compound  symmetry  theory  remark  bulk modulus B_0 [GPa]
ordered Pt2AgSe1.5S1.5  P3m1  DFT-PBEsol  -  73
Ti3Si5C8  R3m  PET-MAD-S 1.6 (machine-learned potential)  doubtful: the cell is unstable against strain in DFT  189
Cs3Bi3S3Te2Se  Cm  DFT-HSE06  -  28
V3Al2C  P4_132  PET-MAD-S 1.6 (machine-learned potential)  -  174
Ag8Al  I4/mmm  DFT-r2SCAN  -  106
Zr2VCo2Cu  C2/m  DFT-r2SCAN  -  171
Ir3Rh3Pt  R-3  MACE-MPA-0 (machine-learned potential)  -  337
ordered Cd0.25Hg0.25Zn0.5Te0.25Se0.75  Pm  Stillinger-Weber (force field)  -  60
Co5Cu2  R-3m  SevenNet-l3i5 (machine-learned potential)  -  205
VPd  P4/nmm  PET-OMat-S (machine-learned potential)  -  179
VNi5  C2/m  SevenNet-l3i5 (machine-learned potential)  -  221
Sc4Zn3Al  R-3m  PET-OMAD-S (machine-learned potential)  -  75
HfScMn4Al8  P4/mmm  DFT-r2SCAN  doubtful  99
V6B3C  C2/m  MACE-MPA-0 (machine-learned potential)  -  227
ordered Hg0.4Mg0.6S0.2Te0.6Se0.2  Pm  MACE-MPA-0 (machine-learned potential)  -  36
Rb2ReBr6  Fm-3m  PET-OMat-S (machine-learned potential)  not the ground state  10
Cu4ZrSnS6  Cm  PET-MAD-S 1.6 (machine-learned potential)  -  74
Be2ZnHgS4  Pm  DFT-r2SCAN  -  80
Ni4Cu3Al  I4/mmm  SevenNet-0 (machine-learned potential)  -  180
PdNiPtSi2  Pmc2_1  DFT-HSE06  -  201
Mg8Au3Sn2  Cmmm  DFT-PBEsol  -  55
CaPb2SnS4  P2/m  MACE-MPA-0 (machine-learned potential)  -  53
Sr3Bi2  R-3c  DFT-PBEsol  -  24
Co3Zn  R-3m  SevenNet-l3i5 (machine-learned potential)  -  171